Computed values

Calculations on Ca4PdCd3 (P4/mmm) with r²SCAN yield a magnetic moment per atom of 0.00 μ_B/atom. With r²SCAN, we obtain for SrGaAl (Pnma) a magnetic moment per atom of 0.00 μ_B/atom. Calculations on SrAu3Ge (P4mm) with PBE yield a magnetic moment per atom of 0.00 μ_B/atom. Calculations on Ti2CO (R-3m) with r²SCAN+rVV10 yield a magnetic moment per atom of 0.00 μ_B/atom. Calculations on Hf2Se (P63/mmc) with r²SCAN+D4 yield a magnetic moment per atom of 0.00 μ_B/atom. Calculations on HfS2 (P63mc) with r²SCAN+rVV10 yield a magnetic moment per atom of 0.00 μ_B/atom. Calculations on CsBeAs (Imma) with r²SCAN yield a magnetic moment per atom of 0.00 μ_B/atom. Calculations on SrBAsO5 (P3121) with r²SCAN yield a magnetic moment per atom of 0.00 μ_B/atom. Calculations on CaN2 (C2/c) with r²SCAN yield a magnetic moment per atom of 0.00 μ_B/atom. With r²SCAN+D4, we obtain for LuBiI3Br3 (R3) a magnetic moment per atom of 0.00 μ_B/atom. With r²SCAN, we obtain for NaBa3Ge4 (Pmm2) a magnetic moment per atom of 0.00 μ_B/atom. Calculations on LaYSc (R3m) with r²SCAN yield a magnetic moment per atom of 0.00 μ_B/atom. Calculations on NbS2Cl2 (C2/m) with vdW-DF3-opt2 yield a magnetic moment per atom of 0.00 μ_B/atom. With r²SCAN+rVV10, we obtain for Ba4N2HI (R-3m) a magnetic moment per atom of 0.00 μ_B/atom. Calculations on ScCd3 (P63/mmc) with r²SCAN yield a magnetic moment per atom of 0.00 μ_B/atom. Calculations on SnBiAsTe (P-3m1) with vdW-DF3-opt2 yield a magnetic moment per atom of 0.00 μ_B/atom.